DFT results

Hg7S2Se2Te3 (space group R3m, no. 160) by PET-OMat-S+D3(BJ) (machine-learned potential) → atomic volume 30.8 Å³/atom
BaSr2CaMg4Co4Ga8 (space group I4/mmm, no. 139) by MACE-MPA-0 (machine-learned potential) → atomic volume 21.3 Å³/atom